Crystal; Space group; Case; Theory; Result
PtPd2Tl; P4/mmm; -; DFT (r2SCAN); "lattice constant a 4.112 Å; c 3.950 Å; volumetric mass density 15.22 g/cm³; ⟨dNN⟩ 2.851 Å; minimum first-shell coordination distance d_min of Pd 2.851 Å; longest Pd bond length in the first coordination shell 2.908 Å"
Ni3Pt4Cu; P4/mmm; +3% uniaxial strain along [001], other dimensions held; hybrid DFT (HSE06); magnetization M 0.59 μB/atom
CrAu2; I4/mmm; +2.4% uniaxial strain along [001]; LDA (VWN); magnetization M 0.00 μB/atom
FeIr4Ni4; I4/mmm; on the lattice of FeCo4Ni4; DFT (PBEsol); magnetization M 0.31 μB/atom